Simulation summary

1. KO3Br (R3m): DFT (PBEsol) polycrystalline shear modulus in the Voigt-Reuss-Hill approximation 14.60 GPa, isotropic Young's modulus in the Voigt–Reuss–Hill (VRH) scheme 35.66 GPa, elastic constant C11 48.69 GPa, elastic constant C12 14.63 GPa, elastic constant C13 13.37 GPa
2. MgGeO2 (R-3m): DFT (PBEsol) bulk modulus B0 138 GPa
3. ordered AlP0.5Sb0.5 (P-4m2), at 1 gigapascals: PBE0@PBE calculated lowest direct band-gap energy E_dir 1.863 eV
4. rocksalt zirconium(IV) carbide, +1.5% equibiaxial strain in (001): rev-vdW-DF2 DOS near EF (about ±0.2 eV) 0.153 states/eV per atom, average Fermi velocity 5.521 10⁵ m/s, ΔE vs. the undeformed cell 9.370 meV atom⁻¹, average in-plane stress (σxx + σyy)/2 (tensile > 0) 7.527 GPa
5. Mo2WNb (Fm-3m): PET-OMAD-S (machine-learned potential) polycrystalline shear modulus in the Voigt-Reuss-Hill approximation 90.76 GPa, isotropic Young's modulus in the Voigt–Reuss–Hill (VRH) scheme 242.2 GPa, elastic constant C11 406.4 GPa, elastic constant C12 162.4 GPa, elastic constant C44 74.33 GPa, νH 0.334
6. L12 YAl3 (Pm-3m): DFT (PBEsol) (remark: doubtful) DOS near EF (about ±0.2 eV) 0.307 states/eV per atom
7. antifluorite magnesium methanide: PET-MAD-S 1.6 (machine-learned potential) volume 13 Å3/atom
8. Ti2MoCN2 (P3m1): PET-OMat-S (machine-learned potential) polycrystalline shear modulus in the Voigt-Reuss-Hill approximation 130.3 GPa, isotropic Young's modulus in the Voigt–Reuss–Hill (VRH) scheme 336.5 GPa, elastic constant C11 451.9 GPa, elastic constant C12 160.0 GPa, elastic constant C13 194.0 GPa, elastic constant C33 415.4 GPa